{"compound": "(001) TaAsP surface", "space_group": "#10", "system": "thickness t = 4.0 Å", "method": "PBE", "average distance from each atom to its closest neighbor [Å]": 2.351, "film thickness (nucleus to nucleus) [Å]": 2.448, "shortest interatomic distance [Å]": 2.060}
{"compound": "(001) β-iron monoboride surface", "space_group": "#62", "system": "thickness t = 4.0 Å", "method": "PBE", "average distance from each atom to its closest neighbor [Å]": 1.864, "film thickness (nucleus to nucleus) [Å]": 2.849, "shortest interatomic distance [Å]": 1.670}
{"compound": "La2GaAlO6", "space_group": "R-3", "system": "(11-20) surface, 8.1 Å film", "method": "LDA", "average distance from each atom to its closest neighbor [Å]": 1.960, "film thickness (nucleus to nucleus) [Å]": 7.395, "shortest interatomic distance [Å]": 1.809}
{"compound": "In3PSb2", "space_group": "Imm2", "system": "(010) surface, 13.4 Å film", "method": "PBEsol", "average distance from each atom to its closest neighbor [Å]": 2.642, "film thickness (nucleus to nucleus) [Å]": 11.70, "shortest interatomic distance [Å]": 2.527}
{"compound": "(10-10) NiAs-type RhBi surface", "system": "thickness t = 3.6 Å", "method": "PBE", "average distance from each atom to its closest neighbor [Å]": 2.753, "film thickness (nucleus to nucleus) [Å]": 2.174, "shortest interatomic distance [Å]": 2.753}
{"compound": "MnBi2S2Te2", "space_group": "#160", "system": "isolated sheet, 1-layer-thick film", "method": "rev-vdW-DF2", "average distance from each atom to its closest neighbor [Å]": 2.814, "thickness excluding van der Waals radii [Å]": 10.29, "unit cell dimension a [Å]": 4.092}
{"compound": "(11-20) hcp iron surface", "space_group": "#194", "system": "thickness t = 3.6 Å", "method": "PBEsol", "remark": "doubtful", "average distance from each atom to its closest neighbor [Å]": 2.218, "film thickness (nucleus to nucleus) [Å]": 2.206, "shortest interatomic distance [Å]": 2.206}
{"compound": "(100) CoFe surface", "space_group": "#65", "system": "thickness t = 7.0 Å", "method": "PBEsol", "average distance from each atom to its closest neighbor [Å]": 2.365, "film thickness (nucleus to nucleus) [Å]": 5.502, "shortest interatomic distance [Å]": 2.340}
{"compound": "HfVSe4", "space_group": "#10", "system": "isolated sheet, 2 monolayers", "method": "PBE+D3(BJ)", "average distance from each atom to its closest neighbor [Å]": 2.553, "thickness excluding van der Waals radii [Å]": 9.237, "mean interlayer d-spacing [Å]": 5.985}
{"compound": "(001) Zr2Ag surface", "space_group": "#139", "system": "thickness t = 18.2 Å", "method": "PBE", "average distance from each atom to its closest neighbor [Å]": 3.017, "film thickness (nucleus to nucleus) [Å]": 15.87, "shortest interatomic distance [Å]": 2.996}
{"compound": "(100) In2GaAs3 surface", "space_group": "#44", "system": "thickness t = 8.4 Å", "method": "PBEsol", "average distance from each atom to its closest neighbor [Å]": 2.514, "film thickness (nucleus to nucleus) [Å]": 6.902, "shortest interatomic distance [Å]": 2.443}
{"compound": "Al6Te2SSe3", "system": "sheet", "method": "PBEsol", "average distance from each atom to its closest neighbor [Å]": 2.444, "thickness excluding van der Waals radii [Å]": 5.150, "unit cell dimension a [Å]": 6.580, "average bond length from Te to its 3 closest atoms [Å]": 2.647, "average bond length from S to its 3 closest atoms [Å]": 2.303}
{"compound": "(100) Si3C2Ge surface", "space_group": "#44", "system": "thickness t = 6.4 Å", "method": "PBEsol", "average distance from each atom to its closest neighbor [Å]": 1.921, "film thickness (nucleus to nucleus) [Å]": 6.016, "shortest interatomic distance [Å]": 1.801}
{"compound": "(10-10) C14 zirconium dialuminide surface", "system": "thickness t = 9.1 Å", "method": "r2SCAN", "average distance from each atom to its closest neighbor [Å]": 2.740, "film thickness (nucleus to nucleus) [Å]": 8.010, "shortest interatomic distance [Å]": 2.481}
{"compound": "(110) EuSrO2 surface", "space_group": "#123", "system": "thickness t = 7.7 Å", "method": "PBE", "average distance from each atom to its closest neighbor [Å]": 2.501, "film thickness (nucleus to nucleus) [Å]": 5.261, "shortest interatomic distance [Å]": 2.407}
{"compound": "(11-20) MoSiC2 surface", "space_group": "#156", "system": "thickness t = 7.7 Å", "method": "r2SCAN", "average distance from each atom to its closest neighbor [Å]": 1.888, "film thickness (nucleus to nucleus) [Å]": 6.492, "shortest interatomic distance [Å]": 1.799}
{"compound": "In2SeS", "space_group": "#160", "system": "isolated sheet, 2 monolayers", "method": "PBE+D3(BJ)", "average distance from each atom to its closest neighbor [Å]": 2.593, "thickness excluding van der Waals radii [Å]": 13.46, "mean interlayer d-spacing [Å]": 8.188}
{"compound": "(001) zirconium titanate surface", "space_group": "#88", "system": "thickness t = 5.2 Å", "method": "PBEsol", "average distance from each atom to its closest neighbor [Å]": 1.881, "film thickness (nucleus to nucleus) [Å]": 4.369, "shortest interatomic distance [Å]": 1.848}
{"compound": "(001) C54-titanium disilicide surface", "system": "thickness t = 6.4 Å", "method": "PBE", "average distance from each atom to its closest neighbor [Å]": 2.540, "film thickness (nucleus to nucleus) [Å]": 4.318, "shortest interatomic distance [Å]": 2.518}
{"compound": "arsenic tritelluride", "space_group": "#12", "system": "isolated sheet, 1-layer-thick film", "method": "PBE+D3(BJ)", "average distance from each atom to its closest neighbor [Å]": 2.731, "thickness excluding van der Waals radii [Å]": 6.082, "unit cell dimension a [Å]": 3.984, "cell length b [Å]": 9.909}
{"compound": "Hf3S3Te2Se", "space_group": "#157", "system": "isolated sheet, 2 monolayers", "method": "PBE+D3(BJ)", "average distance from each atom to its closest neighbor [Å]": 2.626, "thickness excluding van der Waals radii [Å]": 9.466, "mean interlayer d-spacing [Å]": 6.210}
{"compound": "GaAl2As2Sb", "space_group": "Cm", "system": "(010) surface, 4.2 Å film", "method": "PBE", "average distance from each atom to its closest neighbor [Å]": 2.470, "film thickness (nucleus to nucleus) [Å]": 3.019, "shortest interatomic distance [Å]": 2.421}
{"compound": "(11-20) HgZnTe2 surface", "space_group": "#160", "system": "thickness t = 6.7 Å", "method": "PBEsol", "average distance from each atom to its closest neighbor [Å]": 2.643, "film thickness (nucleus to nucleus) [Å]": 5.008, "shortest interatomic distance [Å]": 2.584}
{"compound": "(110) VPtNi surface", "space_group": "#44", "system": "thickness t = 6.5 Å", "method": "PBE", "average distance from each atom to its closest neighbor [Å]": 2.520, "film thickness (nucleus to nucleus) [Å]": 4.302, "shortest interatomic distance [Å]": 2.485}
{"compound": "Ga2SeS", "space_group": "P63mc", "system": "sheet, 3 layers", "method": "PBE+D3(BJ)", "average distance from each atom to its closest neighbor [Å]": 2.419, "thickness excluding van der Waals radii [Å]": 20.47, "mean interlayer d-spacing [Å]": 7.861}
{"compound": "(10-11) mitrofanovite Pt3Te4 surface", "system": "thickness t = 10.4 Å", "method": "PBE", "average distance from each atom to its closest neighbor [Å]": 2.630, "film thickness (nucleus to nucleus) [Å]": 9.670, "shortest interatomic distance [Å]": 2.599}
{"compound": "(100) RuIrCo surface", "space_group": "#44", "system": "thickness t = 4.0 Å", "method": "PBE", "average distance from each atom to its closest neighbor [Å]": 2.467, "film thickness (nucleus to nucleus) [Å]": 2.489, "shortest interatomic distance [Å]": 2.380}
{"compound": "(001) TiNiSi surface", "space_group": "#129", "system": "thickness t = 12.4 Å", "method": "PBE", "average distance from each atom to its closest neighbor [Å]": 2.449, "film thickness (nucleus to nucleus) [Å]": 9.987, "shortest interatomic distance [Å]": 2.366}
{"compound": "alpha-GeTe", "space_group": "R3m", "system": "(11-20) surface, 10.6 Å film", "method": "PBE", "average distance from each atom to its closest neighbor [Å]": 2.733, "film thickness (nucleus to nucleus) [Å]": 8.356, "shortest interatomic distance [Å]": 2.634}
{"compound": "(111) L12 AlFe3 surface", "space_group": "#221", "system": "thickness t = 4.2 Å", "method": "PBEsol", "average distance from each atom to its closest neighbor [Å]": 2.402, "film thickness (nucleus to nucleus) [Å]": 2.648, "shortest interatomic distance [Å]": 2.343}
{"compound": "Mn2FeSn", "space_group": "Ama2", "system": "(100) surface, 4.2 Å film", "method": "PBEsol", "average distance from each atom to its closest neighbor [Å]": 2.521, "film thickness (nucleus to nucleus) [Å]": 2.933, "shortest interatomic distance [Å]": 2.323}
{"compound": "(100) Ni2AlSb surface", "space_group": "#31", "system": "thickness t = 5.8 Å", "method": "PBE", "average distance from each atom to its closest neighbor [Å]": 2.455, "film thickness (nucleus to nucleus) [Å]": 4.460, "shortest interatomic distance [Å]": 2.399}